Simulation summary

HfF4(-111), reaction Hf(acac)3* + F* + Hacac(g) → Hf(acac)4* + HF(g) at a top Hf atom (originally bonded to 6 F), 1.78 nm² cell | rev-vdW-DF2//r2SCAN+rVV10 (remark: not checked against measurements; a state may be metastable; crowded by its periodic images) | reaction energy for uptake of the ligand 0.58 eV